Calculated properties

Mo2 S8 Ta1 W1 (Cm) was studied in GFN1-xTB (tight binding), where its calculated energy gap equals 0.00 eV. Within SOGGA, Ba1 Hg2 Sb2 Sr1 (P-3m1) is found to have a calculated energy gap of 0.00 eV. Within r2SCAN meta-GGA, Be1 Ge1 Te4 Tl2 (I-42m) (ordered, space group I-42m, 100% unlike pairs) is found to have a calculated energy gap of 0.76 eV. CaAuAs (P-6m2) was studied in r2SCAN+D3(BJ), where its calculated energy gap equals 0.00 eV. Within HSE06 hybrid DFT, Ca2 O6 Ta1 Zr1 (R3) is found to have a calculated energy gap of 0.00 eV. Cd1 Mn1 Se2 (Cm) ((001) plane strained biaxially by +1.6%, remaining dimensions unchanged) was studied in PBE0, where its calculated energy gap equals 2.69 eV. Within r2SCAN meta-GGA, B4NPAs2 (P-4m2) is found to have a calculated energy gap of 0.66 eV. Within SCAN, Ag1 Hg1 I1 S1 (Pmma) ((001)-plane biaxial strain: +1.6%) is found to have a calculated energy gap of 1.64 eV. PZO (PbZrO3) (Amm2) (uniaxial strain ε = +1.5% along [001]) was studied in DFT (PBEsol), where its calculated energy gap equals 2.61 eV. Within evGW@r2SCAN, Li8 O8 Sn1 Zr1 (Amm2) is found to have a calculated energy gap of 6.59 eV. Li2HgSiSe4 (Fmm2) was studied in rev-vdW-DF2, where its calculated energy gap equals 1.16 eV. Within HSE06+D3, Cd1 F1 O2 Sb1 (P21/m) (uniaxial strain ε = +2% along [010]) is found to have a calculated energy gap of 3.10 eV. Within HSE06+D3(BJ), C4H6O2Te2 (P-1) is found to have a calculated energy gap of 1.81 eV. Within evGW0@r2SCAN, potassium trisulfide (K2S3) (Cmc21) (uniaxial strain ε = +0.8% along [100]) is found to have a calculated energy gap of 3.42 eV. O6 Ru1 Sr3 (R-3) was studied in r2SCAN meta-GGA, where its calculated energy gap equals 0.00 eV. Within HSE06 hybrid DFT, Mn1 Ru5 Sn6 (C2/m) is found to have a calculated energy gap of 0.00 eV. Cr1 In1 Pt2 (P4/mmm) ((001)-plane biaxial strain: +2.4%) was studied in PBEsol+DMFT, where its calculated energy gap equals 0.00 eV. Ca1 Ga4 O7 (C2/c) (shear strain of +1.5% between the [100] and [010] directions) was studied in HSE06 hybrid DFT (remark: doubtful: the cell may not be fully relaxed), where its calculated energy gap equals 4.44 eV. Nb3 W5 (Im-3m) ((001)-plane biaxial strain: -3.6%) was studied in MS-PBEl, where its calculated energy gap equals 0.00 eV. MgSn2Sb2 (Cmc21) was studied in DFT (PBEsol), where its calculated energy gap equals 0.00 eV. C7H7NO2S4 (P21/c) was studied in HSE06+D3, where its calculated energy gap equals 2.20 eV. Al3 Ni1 S6 (R-3) (using the V3NiS6 cell parameters) was studied in HSE06 hybrid DFT, where its calculated energy gap equals 0.00 eV. Within LAK, Be1 Cd3 S10 Zn6 (Pm) is found to have a calculated energy gap of 2.52 eV. Cd3 Ga4 Pt1 Sr2 (P-4m2) was studied in HSE06 hybrid DFT, where its calculated energy gap equals 0.00 eV. Pd1 Si2 (I4/mmm) was studied in DFT-LDA, where its calculated energy gap equals 0.00 eV. Cu1 Hf1 Li1 S4 Zn1 (P222) (ε = +2% along [010], all other strain components zero) was studied in HSE06 hybrid DFT, where its calculated energy gap equals 2.48 eV. Within r2SCAN+D4, Al2 Cd2 Se3 Te2 (P-3m1) ((0001)-plane biaxial strain: -3%) is found to have a calculated energy gap of 1.21 eV. Ba1 Gd1 I1 O6 (P312) was studied in LC-ωPBE, where its calculated energy gap equals 9.30 eV. Hf5 Se4 (I4/m) was studied in HISS, where its calculated energy gap equals 0.00 eV. Within rev-vdW-DF2, As1 S2 (C2/m) is found to have a calculated energy gap of 0.77 eV. Within HSE06 hybrid DFT, B2 P1 Sb1 (I-42d) (using the B2PAs cell parameters) is found to have a calculated energy gap of 1.51 eV. Within BEEF-vdW, Ta3Cr2 (I4/mmm) (+2.4% biaxial strain in the (001) plane) is found to have a calculated energy gap of 0.00 eV.